Q: What does r2SCAN meta-GGA give for a Zn atom (bonded to 5 O; 3.03 Å from the defect) at an O vacancy holding two H (charge +2; as one H on metal and a hydroxyl; the missing O was bonded to 3 In and 1 Zn; nearest metals Zn at 1.7 Å, In at 2.2 Å, In at 2.3 Å, In at 2.5 Å and Zn at 3.0 Å) in amorphous InGaZnO4 (remark: such values missed their lab check; a learned potential made the glass)?
A: The nuclear quadrupole coupling constant C_Q of ⁶⁷Zn is 21.3 MHz and the EFG asymmetry parameter η is 0.53.